DFT results

Task: estimate the r²SCAN result for S2SnTi (R-3m, no. 166).
Answer: electrons per atom (filled shells, Ti 3d) 2.8, band centre from the Fermi level (filled shells, Ti 3d) -3.33 eV, electrons per atom (filled shells, Sn 5s) 1.7, band centre from the Fermi level (filled shells, Sn 5s) -6.54 eV, electrons per atom (filled shells, Sn 5p) 2.0 and electrons per atom (filled shells, S 3p) 4.6